## MoCu2O4 (#2)
HSE results
calculated min. direct gap: 1.58 eV
calculated band gap with SOC: 1.39 eV

## ordered Hf0.5Ti0.5O2 (#2), Ag_i center
r²SCAN, against HSE06's band edges results
donor level below the CBM: 0.96 eV
acceptor transition level relative to the valence band maximum: 4.32 eV
depth of the defect's deepest level from the nearer band edge: 1.70 eV

## V6C5 (P3112)
a learned potential, on slabs that it relaxed and DFT didn't results
area-weighted surface energy of the Wulff shape (MLIP-relaxed slabs, no DFT relaxation): 2.36 J/m^2
fractional contribution of the dominant facet family to the Wulff surface area, using MLFF-relaxed rather than DFT-relaxed slabs: 98 %
flatness of the Wulff polyhedron based on surface slabs relaxed only with a machine-learned force field: 1.008
Wulff shape elongation (MLIP-relaxed slabs, no DFT relaxation): 1
sphericity of the equilibrium crystal shape from slabs relaxed with a machine-learning potential rather than DFT: 0.81

## Al2Pd6Gd3 (#229)
r²SCAN results
mass per unit volume: 9.11 g/cm3
E_hull (compound itself excluded from the hull): 25 meV atom⁻¹
cohesive energy: 4.87 eV per atom
total density of states (TDOS) at E_F: 0.34 per eV per atom

## NiZnSi2O6 (#15), V_O^{0} center, O-rich
r²SCAN+U results
formation energy: 5.54 eV

## Ca6Rb2Si4O15 (#13)
HSE results
calculated electronic band gap: 6.65 eV

## SrTe2 (I4/mcm)
HSE results
calculated electronic band gap: 0.81 eV

## LiBiTe2 (R-3m)
r²SCAN results
formation energy per atom: -0.60 eV per atom

## Ba3H5I (#187)
r²SCAN+rVV10 results
bulk modulus: 33 GPa

## Fe2Co3Si (Cmmm), (010) surface
RPBE results
RPBE ΔE_ads(*H): -0.43 eV
RPBE ΔE_ads(*N): -0.34 eV
RPBE adsorption energy of H relative to that of N: -0.10 eV

## CdBi2S4 (0001) surface (#166)
r²SCAN+rVV10 results
ionization potential (IP): 6.47 eV

## AlGa4Co (#140)
r²SCAN results
average vacancy-set energy: 0.82 eV

## Ni3Fe5 (#123)
r²SCAN results
largest atom-resolved magnetic moment: 3.05 Bohr magnetons
magnetisation μ_0M: 2.08 T
absolute value of the spin polarization at E_F: 57 %
energy change from FM to the most stable non-FM ordering: 67 meV per magnetic atom
expt.: Fe0.625Ni0.375 (alloy): saturation moment per atom = 1.914 μB (2 K, mean moment, mainly fcc)

## Zr4YbSr23O32 (#65)
r²SCAN results
mass per unit volume: 4.91 g/cm3
E_hull (compound itself excluded from the hull): 26 meV atom⁻¹
cohesive energy: 5.78 eV per atom

## Ni5SrP2 (100) surface (#71)
r²SCAN results
work function: 3.73 eV

## TiMgN2 (#166)
r²SCAN results
net magnetic moment μ: 0.00 Bohr magnetons per atom